Calculated properties

hydroxylated wz-ZnO(0001) (5.6 μ-OH nm⁻²), surface Zn atom (bonded to 3 O, and to Cl of the adsorbate; 1.4 Å below the adsorbate-free surface's top heavy atom) beside reacted Cl2 (split into Cl (on Zn) and Cl (on O and Zn)), coverage 0.92 per nm²; r²SCAN+rVV10 (remark: the slab has an unscreened polarization field; other products may be lower); smallest bonded Zn–O distance 1.92 Å; max. Zn-O bond distance 1.95 Å; Zn(surface)-Cl(adsorbate) bond distance 2.53 Å